Crystal; Case; Method; Remark; E_reaction (passivation, N2 reservoir) at E_F = E_midgap of amorphous InGaZnO4, negative for exothermic [eV]; Defect passivation energy using NH3 precursor, 3/2 H2 released, mid-gap Fermi level of amorphous InGaZnO4 (negative = energy released) [eV]
V_O–N complex near the a-SiO2/a-InGaZnO4 interface, model 2; 0.4 Å from interface 1 on the amorphous SiO2 side; r2SCAN; "one site in one model; includes a wider rearrangement of the stack; not checked against measurements"; 0.58; 1.57